First-principles data

crystal; space group; system; method; largest spin moment on one atom [μB]; experiment
Rb₂K₄Mn₂O₅; P4₂/mnm, #136; -; r2SCAN; 4.220; -
NaFeO2; C2/m; +1% biaxial strain in the (001) plane; PBE+U; 4.182; unstrained NaFeO2 (β, Pna21): ordered moment = 4.2 μB (for Fe, 290 K)